Q: What does PBEsol give for MnFePt2 (space group P4/mmm) (remark: not the ground state)?
A: The DOS spin polarization near EF is -18.69 % and the maximum atom-resolved spin moment is 3.213 μB.

Task: estimate the r²SCAN result for Ba2RuSnO6 (space group P4/mmm) (remark: doubtful).
Answer: DOS spin polarization near EF -87.49 % and maximum atom-resolved spin moment 1.123 μB

Task: estimate the PBE result for RhPt2Pd2Au3 (space group P2/m) (remark: doubtful: the k-mesh, or the interpolation on it, may be too coarse).
Answer: DOS spin polarization near EF -8.33 % and maximum atom-resolved spin moment 0.510 μB

Q: What does PBEsol give for Co₂Pd₂Mn (space group R3m) ((0001)-plane biaxial strain: -1.2%)?
A: The DOS spin polarization near EF is -24.53 % and the average in-plane stress (σxx + σyy)/2 (tensile > 0) is -3.861 GPa.

Q: What does AM05 give for Sr2ZrRuO6 (space group P4/mmm) (remark: not the ground state)?
A: The DOS spin polarization near EF is 12.21 %.

Task: estimate the PBEsol result for Y₂MoN₂O₂ (space group P6̄m2) (remark: doubtful).
Answer: DOS spin polarization near EF -2.07 %

Q: What does WC give for Fe₂Au₃ (space group I4/mmm) (remark: doubtful)?
A: The DOS spin polarization near EF is -64.62 %.

Task: estimate the AM05 result for Hf₃V₂CN₄ (space group R3m).
Answer: DOS spin polarization near EF 7.41 % and maximum atom-resolved spin moment 0.374 μB

Task: estimate the PBE result for ZrNbTi₂O₈ (space group C222) (remark: doubtful).
Answer: DOS spin polarization near EF 39.70 %

Task: estimate the PBE result for Hf₂VN₃ (space group I4/mmm) (in the unit cell of Hf₂ZrN₃).
Answer: DOS spin polarization near EF 33.63 % and maximum atom-resolved spin moment 1.545 μB

Task: estimate the vdW-DF result for Li₂FeO₃ (space group C2/m) ((001)-plane biaxial strain: +2%) (remark: doubtful: the average over energy may be far from the value at the Fermi level itself, and can even change the other way).
Answer: DOS spin polarization near EF -99.74 %

Task: estimate the PBE result for Mn₂NbMoO₈ (space group Pm).
Answer: DOS spin polarization near EF 15.06 %